Simulation summary

Calculations on an O atom (bonded to 1 In, 2 Ga and 1 Zn; to 1 In and 2 Ga without the defect; 2.71 Å from the defect) at an O vacancy holding one H (charge -1; as H on metal; the missing O was bonded to 2 In and 2 Zn; nearest metals Zn at 1.6 Å, Zn at 2.2 Å, In at 2.3 Å, In at 2.6 Å and Zn at 3.1 Å) in InGaZnO4 in the amorphous phase with LAK on r²SCAN geometries (remark: such values missed their lab check; a learned potential made the glass; it may ionize in a larger cell; metals trap two of the electrons, and in HSE06 such forms are almost never as stable as charge +1; includes a lasting rearrangement of the glass) yield a ¹⁷O quadrupole coupling constant (C_Q) of 3.46 MHz.